Simulation summary

Within hybrid DFT (HSE06), a Nb-on-Mg substitution (Nb_Mg) in CaTi2O4-type MgAl2O4 (on 1 of 10 sublattice sites) is found to have an a-axis length of 2.784 Å, a b-axis length of 9.206 Å, a unit-cell parameter c of 9.377 Å, a ⟨d⟩ from the doped site to its 6 NNs of 2.228 Å and an atomic volume change ΔΩ/Ω0 of 1.146 %.
Within DFT-PBEsol, Te1 Zn1 (F-43m) is found to have an a-axis length of 6.068 Å, a density of 5.737 g/cm³, a mean nearest-neighbour (NN) spacing of 2.628 Å and a mean Te–neighbor distance (4 nearest neighbors) of 2.628 Å. In experiments on it, a = 6.1 Å (300 K) and the density is 5.6 g/cm³.
Within DFT (r2SCAN), Al2 B1 P3 (Cm) is found to have an a-axis length of 18.91 Å, a b-axis length of 3.622 Å and a unit-cell parameter c of 6.411 Å.
A Ge-on-Pt substitution (Ge_Pt) in In2 Pt3 (P63/mmc) (on 1 of 24 sublattice sites) was studied in DFT (r2SCAN), where its a-axis length equals 5.606 Å, its unit-cell parameter c equals 14.12 Å, its ⟨d⟩ from the doped site to its 11 NNs equals 2.987 Å and its atomic volume change ΔΩ/Ω0 equals 1.829 %.
W substituting for Mo in MoMn2Ga (P4/mmm) (12.5% W) was studied in DFT-PBEsol, where its a-axis length equals 2.975 Å, its unit-cell parameter c equals 5.641 Å, its ⟨d⟩ from the doped site to its 14 NNs equals 2.697 Å and its atomic volume change ΔΩ/Ω0 equals 0.136 %.
Within DFT (r2SCAN), a Nb-on-W substitution (Nb_W) (next to 5 S and 1 Te) in a sheet of ordered WS1.5Te0.5 (on 1 of 12 sublattice sites) is found to have an a-axis length of 3.294 Å, a b-axis length of 5.672 Å, a thickness between the outermost atoms of 3.501 Å, a ⟨d⟩ from the doped site to its 6 NNs of 2.520 Å and a per-atom area change ΔA/A0 of 1.439 %.
Within DFT (r2SCAN), a Cl-on-S substitution (Cl_S) in ordered Hg0.25Zn0.75S (P-43m) (on 1 of 16 sublattice sites) is found to have an a-axis length of 5.562 Å, a ⟨d⟩ from the doped site to its 4 NNs of 2.651 Å and an atomic volume change ΔΩ/Ω0 of 2.278 %.
An In-on-Sn substitution (In_Sn) (next to 3 S) in ordered SnS0.5Se0.5 (R3m) (on 1 of 14 sublattice sites) was studied in rVV10, where its a-axis length equals 4.073 Å, its unit-cell parameter c equals 23.70 Å, its ⟨d⟩ from the doped site to its 3 NNs equals 2.987 Å and its atomic volume change ΔΩ/Ω0 equals -0.631 %.
Ga2 Mg4 N1 (I41/amd) was studied in DFT (r2SCAN), where its a-axis length equals 4.226 Å, its unit-cell parameter c equals 25.27 Å, its density equals 3.689 g/cm³, its mean nearest-neighbour (NN) spacing equals 2.285 Å and its separation of the closest pair of atoms equals 2.105 Å.
Mg2 Sc1 Sn1 (P4/mmm) was studied in DFT (r2SCAN), where its a-axis length equals 4.356 Å and its unit-cell parameter c equals 4.563 Å.
Zn substituting for Ga in ScAuGa (P-62m) (16.7% Zn) was studied in DFT (r2SCAN), where its a-axis length equals 7.318 Å, its unit-cell parameter c equals 3.515 Å, its ⟨d⟩ from the doped site to its 4 NNs equals 2.690 Å and its atomic volume change ΔΩ/Ω0 equals -0.378 %.
An atomically thin sheet of Br1 H1 S1 Zr1 was studied in DFT (r2SCAN), where its a-axis length equals 3.568 Å and its thickness between the outermost atoms equals 3.523 Å.
A F-on-O substitution (F_O) in La5 O1 Si3 (Fmmm) (on 1 of 4 sublattice sites) was studied in DFT (r2SCAN) (remark: doubtful: the cells may differ in a second way, such as a distortion that only some of them made, so their differences needn't come from the stated change), where its a-axis length equals 11.45 Å, its b-axis length equals 11.47 Å and its unit-cell parameter c equals 14.32 Å.
Within DFT (r2SCAN), As substituting for Se (site 2 of 2) in Cd3SSe2 (P31m) (1 in 12) is found to have an a-axis length of 7.407 Å, a unit-cell parameter c of 6.994 Å, a ⟨d⟩ from the doped site to its 4 NNs of 2.597 Å and an atomic volume change ΔΩ/Ω0 of -0.125 %.
A Fe-on-Ga substitution (Fe_Ga) in NaCl-type GaTe (on 1 of 27 sublattice sites) was studied in DFT (r2SCAN), where its a-axis length equals 5.854 Å, its ⟨d⟩ from the doped site to its 6 NNs equals 2.617 Å and its atomic volume change ΔΩ/Ω0 equals -0.728 %.
Within DFT (r2SCAN), Ag2 Ga1 S4 Sc1 (I-4) is found to have an a-axis length of 5.736 Å and a unit-cell parameter c of 11.11 Å.
A Ga-on-Cd substitution (Ga_Cd) (site 3 of 3) in Cd3 Hg1 Se1 Te3 (P1) (on 1 of 12 sublattice sites) was studied in DFT (r2SCAN), where its a-axis length equals 4.594 Å, its b-axis length equals 7.889 Å, its unit-cell parameter c equals 7.886 Å, its ⟨d⟩ from the doped site to its 4 NNs equals 2.614 Å and its atomic volume change ΔΩ/Ω0 equals -0.136 %.
Within DFT (r2SCAN), an Al-on-Ti substitution (Al_Ti) in Pt1 Ti3 (Pm-3n) (on 1 of 24 sublattice sites) is found to have an a-axis length of 5.019 Å, a ⟨d⟩ from the doped site to its 14 NNs of 2.911 Å and an atomic volume change ΔΩ/Ω0 of -0.245 %.
Nb1 Zn6 Zr1 (P4/mmm) was studied in DFT (r2SCAN), where its a-axis length equals 3.970 Å and its unit-cell parameter c equals 7.926 Å.
A W-on-Sc substitution (W_Sc) in N4 Sc4 Ti1 (I4/m) (on 1 of 16 sublattice sites) was studied in DFT (r2SCAN), where its a-axis length equals 6.982 Å, its unit-cell parameter c equals 4.480 Å, its ⟨d⟩ from the doped site to its 5 NNs equals 2.218 Å and its atomic volume change ΔΩ/Ω0 equals -1.366 %.
Within DFT (r2SCAN), Ag4 Sc1 Ti1 (P4/mmm) is found to have an a-axis length of 3.465 Å, a unit-cell parameter c of 8.857 Å, a density of 8.187 g/cm³, a mean nearest-neighbour (NN) spacing of 2.853 Å and a separation of the closest pair of atoms of 2.842 Å.
In4AlP4Sb (Imm2) was studied in DFT (r2SCAN), where its a-axis length equals 4.204 Å, its b-axis length equals 4.204 Å and its unit-cell parameter c equals 29.70 Å.
Cl substituting for O (site 2 of 8) in Ga3AlSiO8 (Cm) (1 in 16) was studied in DFT (r2SCAN), where its a-axis length equals 12.52 Å, its b-axis length equals 2.942 Å, its unit-cell parameter c equals 9.221 Å, its ⟨d⟩ from the doped site to its 3 NNs equals 2.299 Å and its atomic volume change ΔΩ/Ω0 equals 7.798 %.
A Ta-on-Nb substitution (Ta_Nb) (next to 3 Nb, 1 Ru and 12 V) in Nb3 Ru1 V8 (R3m) (dopant: Ta, 11.1%) was studied in DFT (r2SCAN), where its a-axis length equals 5.003 Å, its unit-cell parameter c equals 24.32 Å, its ⟨d⟩ from the doped site to its 16 NNs equals 2.966 Å and its atomic volume change ΔΩ/Ω0 equals -0.095 %.